Mg2Cd3S4Te (R3m), neutral Mg interstitial, 40-atom cell, from the pure elements / SevenNet-l3i5 (machine-learned potential) / defect formation energy 0.2 eV